Simulation summary

According to the study of a defect (r2SCAN+rVV10, against HSE06's band edges), hydrogen at an interstitial site (H$_{i}$) in MoSeBr (space group #216) has a defect formation energy for a midgap Fermi level, minimized over the allowed atomic chemical potentials of 2.17 eV and an E$_{f}$(H_i⁺, E$_{F}$ = E$_{VBM}$) of 1.32 eV.
At the r2SCAN+U level, Sr$_{2}$BiCoO$_{6}$ (space group #14) shows a calculated energy gap of 0.94 eV.
At the r2SCAN+rVV10 level, Ni$_{9}$S$_{8}$ (space group #225) shows a net spin moment of 0.28 μB per atom.
At the r2SCAN level, Li$_{3}$LaSb$_{2}$ (space group #164) shows an enthalpy of formation of -1.03 eV atom⁻¹.
At the the study of a defect (r2SCAN, against HSE06's band edges) level, a hydrogen self-interstitial (H$_{i}$) in magnesium iron hexahydride (space group #225) shows a defect formation energy for a midgap Fermi level, minimized over the allowed atomic chemical potentials of 1.11 eV.
At the r2SCAN+D4 level, La$_{2}$MoO$_{4}$(Te$_{2}$O$_{5}$)(TeO$_{3}$) (space group #62) shows an enthalpy of formation of -2.22 eV atom⁻¹.
At the PET-MAD, on structures that it relaxed and DFT didn't level, a (210)-oriented ZrRhGa surface (space group #62) (remark: on (210), nearest to Rh and Zr) shows a dissociative adsorption barrier of gas-phase N$_{2}$ (MLIP, on MLIP-relaxed structures) of 0.54 eV, a dissociation barrier of adsorbed N$_{2}$ (MLIP, on MLIP-relaxed structures) of 1.44 eV and a transition-state energy for N$_{2}$ dissociation (MLIP energies and geometries) of 0.54 eV.
At the r2SCAN+rVV10 level, the (001) surface of Sr2InN (space group Pm) shows a surface energy of 0.72 J m-2.